DFT results

PBEsol run on F6 Ni1 Ru1 in R-3 finished: volume = 12.0 Å^3/atom
r2SCAN run on CaCo2AsP in I4mm (remark: doubtful: it includes the strain energy of another functional's geometry) finished: E_form = -0.72 eV atom⁻¹
OFR2 run on ZrFeC2 in P4/nmm (remark: doubtful: it includes the strain energy of another functional's geometry) finished: E_form = -0.42 eV atom⁻¹
r2SCAN run on Sn8Si7C in R3m, at 2 GPa finished: length of lattice vector a = 4.125 angstrom, lattice constant c = 81.61 angstrom, crystallographic density Dx = 4.797 g/cm^3, mean distance to the closest neighbouring atom = 2.458 angstrom, minimum distance from Si to its nearest neighbors = 2.322 angstrom, maximum distance from Si to its first-shell neighbors = 2.601 angstrom